(1 0 0) orthorhombic intermetallic Au₃CuIn surface in Pmmn, thickness t = 8.3 Å
functional: MS-B86bl
remark: doubtful: it includes the strain energy of another functional's geometry
surface energy: 0.8 J/m2

Fe2CoNi3 in Cmmm, (100) surface, 3.5 Å film
functional: r²SCAN+rVV10
remark: doubtful: it includes the strain energy of another functional's geometry
surface energy: 2.8 J/m2

(1 0 0) orthorhombic perovskite lutetium cobaltite surface, thickness t = 8.1 Å
functional: DFT-PBEsol
surface energy: 1.7 J/m2

(112̄0) trigonal lithium hexafluorozirconate surface, thickness t = 7.5 Å
functional: vdW-DF2
remark: doubtful: it includes the strain energy of another functional's geometry
surface energy: 1.1 J/m2

(1 1 0) orthorhombic tantalum tungsten nitride TaWN₂ surface in Cmc2₁, thickness t = 8.1 Å
functional: DFT-r2SCAN
surface energy: 2.3 J/m2

(1 1 1) cubic intermetallic Co₃Ni surface in Pm3̄m, thickness t = 6.0 Å
functional: DFT-PBEsol
surface energy: 2.5 J/m2

(0 0 1) tetragonal intermetallic TaPt₈ surface in I4/mmm, thickness t = 7.8 Å
functional: r²SCAN+SOC
remark: doubtful: it includes the strain energy of another functional's geometry
surface energy: 2.4 J/m2

(1 0 0) orthorhombic zirconium titanium nitride Zr₂TiN surface in Immm, thickness t = 4.9 Å
functional: MACE-MPA-0 (machine-learned potential)
surface energy: 1.9 J/m2

(0 0 1) monoclinic AgBS₂ surface in C2/c, thickness t = 9.2 Å
functional: DFT-r2SCAN
surface energy: 0.3 J/m2

V7Mo2 in C2/m, (001) surface, 8.5 Å film
functional: PET-OMAD-S (machine-learned potential)
surface energy: 2.8 J/m2

(1 0 0) orthorhombic intermetallic CaCuAl surface in Pnma, thickness t = 7.0 Å
functional: WC
remark: doubtful: it includes the strain energy of another functional's geometry
surface energy: 1.2 J/m2

(0 0 1) monoclinic magnesium yttrium carbide Mg₂Y₆C surface in C2/m, thickness t = 11.4 Å
functional: PET-OMat-S (machine-learned potential)
surface energy: 0.7 J/m2

(101̄0) rhombohedral yttrium silver aluminum germanide YAgAl₄Ge₂ surface in R3̄m, thickness t = 3.6 Å
functional: DFT-r2SCAN
surface energy: 1.2 J/m2

Ti6Ga2O in Fm-3m, (111) surface, 18.5 Å film
functional: DFT-r2SCAN
surface energy: 2.4 J/m2

(1 1 0) tetragonal intermetallic Sc₃Zn₂Ga surface in P4/mmm, thickness t = 9.3 Å
functional: DFT (LDA)
remark: doubtful: it includes the strain energy of another functional's geometry
surface energy: 1.5 J/m2

(1 1 0) tetragonal ordered Hf₀.₅Ti₁.₅Cu surface in P4mm, thickness t = 8.4 Å
functional: DFT-r2SCAN
surface energy: 2.1 J/m2

(1 0 1) tetragonal ruthenium cobalt silicide RuCo₄Si₅ surface in P4/mmm, thickness t = 11.1 Å
functional: DFT-r2SCAN
remark: doubtful
surface energy: 1.6 J/m2

(1 1 0) rock-salt uranium antimonide surface, thickness t = 8.6 Å
functional: rMS-RPBEl
remark: doubtful: it includes the strain energy of another functional's geometry
surface energy: 1.1 J/m2

orthorhombic magnesium orthosilicate (Mg₂SiO₄) in Fddd, (0 1 0) face, thickness t = 4.7 Å
functional: DFT-r2SCAN
surface energy: 0.8 J/m2

(1 0 0) orthorhombic hafnium titanium oxide HfTi₂O surface in Cmmm, thickness t = 11.4 Å
functional: DFT-PBEsol
surface energy: 2.1 J/m2

(1 1 0) tetragonal intermetallic Ti₄Co₅Ag surface in P4/mmm, thickness t = 8.4 Å
functional: DFT-PBEsol
surface energy: 2.0 J/m2

(1 0 1) tetragonal intermetallic Ba₃Mg₂ surface in P4/mmm, thickness t = 8.4 Å
functional: DFT-r2SCAN
surface energy: 0.5 J/m2

Rb2CrCl4 in I4/mmm, (100) surface, 5.0 Å film
functional: HSE12s
remark: doubtful: it includes the strain energy of another functional's geometry
surface energy: 0.1 J/m2

(1 0 0) tetragonal silver zinc aluminum selenide AgZn₂AlSe₄ surface in I4̄2m, thickness t = 5.8 Å
functional: DFT-PBEsol
surface energy: 0.6 J/m2

(0 1 0) laurionite-type HPbOI surface, thickness t = 8.3 Å
functional: DFT-HSE06
surface energy: 0.2 J/m2

(1 0 0) tetragonal Rb₂SiH₅F surface in I4mm, thickness t = 5.7 Å
functional: DFT-r2SCAN
surface energy: 0.2 J/m2

(0 1 0) monoclinic ordered Cs₀.₄Li₀.₆I surface in C2/m, thickness t = 9.3 Å
functional: DFT-PBEsol
surface energy: 0.1 J/m2

(0 1 0) orthorhombic intermetallic TiMo₃ surface in Cmmm, thickness t = 11.2 Å
functional: HSEsol
remark: doubtful: it includes the strain energy of another functional's geometry
surface energy: 3.1 J/m2

(101̄0) hexagonal intermetallic Zr₂Ga surface in P6₃/mmc, thickness t = 8.3 Å
functional: PET-OMat-S (machine-learned potential)
surface energy: 1.8 J/m2

(1 1 0) tetragonal intermetallic SrCa₂Ga surface in P4/mmm, thickness t = 10.6 Å
functional: DFT-PBEsol
surface energy: 0.5 J/m2

(112̄0) rhombohedral InGa₃N₂Sb₂ surface in R3m, thickness t = 7.6 Å
functional: DFT-r2SCAN
surface energy: 0.0 J/m2

(112̄0) rhombohedral indium cobalt nickel antimonide In₂CoNiSb₂ surface in R3m, thickness t = 6.5 Å
functional: DFT-r2SCAN
surface energy: 0.8 J/m2